Computed values

formula	symmetry	method	remark	highest optical phonon frequency at Γ [cm⁻¹]
AgCsS₃	C2/c	DFT (PBEsol)	without LO-TO splitting	416
Ni₇W	P-6m2	EAM (force field)	without LO-TO splitting	310
C6H21AlN3P	Cc	rVV10	without LO-TO splitting	3056
cubic Laves phase HfW₂	-	PET-OMat-S (machine-learned potential)	without LO-TO splitting	268
Fe₇Pd	I4/mmm	SevenNet-0 (machine-learned potential)	without LO-TO splitting	243
Ni₇Pd₂	P-62m	DFT (PBEsol)	without LO-TO splitting	289
Mg4Cd4S7Se	P3m1	PET-OMat-S+D3(BJ) (machine-learned potential)	without LO-TO splitting	388
InSeTeY	R3m	SevenNet-0 (machine-learned potential)	without LO-TO splitting	158
Co3PtCu3	Imm2	EAM (force field)	without LO-TO splitting	292
Ge₂Si₂TiV	F222	PET-OMat-S (machine-learned potential)	without LO-TO splitting	411
Ag₂Al₅Cu₂Ir	Cm	PET-OMat-S (machine-learned potential)	without LO-TO splitting	366
Cu₂La₃	I4/mmm	DFT (PBEsol)	without LO-TO splitting	114